formula; symmetry; system; theory; remark; result
CdZnTe2; Pmc21; under +4.5% shear between [100] and [001]; r2SCAN meta-GGA; -; "lowest zone-centre optic mode frequency (negative when imaginary) 31.25 1/cm; mean high-frequency relative permittivity 7.548; isotropically averaged refractive index n(λ → ∞) 2.747"
Li2CsCl3; Immm; -; BEEF-vdW; doubtful: the result may have an error that comes from the set-up or the analysis; lowest zone-centre optic mode frequency (negative when imaginary) -78.51 1/cm
In4Ga3AlAs8; P-4m2; -; r2SCAN meta-GGA; -; "lowest zone-centre optic mode frequency (negative when imaginary) 36.54 1/cm; average κ_L at 300 K 17.52 W m-1 K-1; basal-plane (⊥ c) lattice thermal conductivity at T = 300 K 19.88 W m-1 K-1; c-axis component of the lattice thermal conductivity tensor at 300 K 12.82 W m-1 K-1; orientation-averaged phonon thermal conductivity at 300 K for isotopically pure material 17.60 W m-1 K-1"
NiCuAg3; Cm; at 16 GPa; EAM (force field); -; lowest zone-centre optic mode frequency (negative when imaginary) 122.4 1/cm